Task: estimate the PBEsol on HSE06 geometries result for interstitial H (charge +1; 0.5 Å into the amorphous SiO2 from the interface; nearest its centre are H at 0.0 Å, Si at 1.5 Å and O at 2.4 Å) in a stack of SiO2-covered Si(001) strained by 1.5% in biaxial compression (remark: atoms' shifts narrowly missed their lab check; one small model of the interface; includes a wider rearrangement of the stack).
Answer: defect-induced initial-state ΔE_B(Si 2p) for one atom at a distance of 3.0 Å from the defect center 0.94 eV, defect-induced initial-state ΔE_B(Si 2p) for one atom at a distance of 3.1 Å from the defect center 1.42 eV, defect-induced initial-state ΔE_B(O 1s) for one atom at a distance of 3.1 Å from the defect center 0.32 eV, defect-induced initial-state Si 2p binding-energy shift averaged over 2 atoms 3.2 Å from the defect center 0.34 eV, defect-induced initial-state ΔE_B(O 1s) for one atom at a distance of 3.4 Å from the defect center 0.32 eV and defect-induced initial-state ΔE_B(Si 2p) for one atom at a distance of 3.4 Å from the defect center 0.36 eV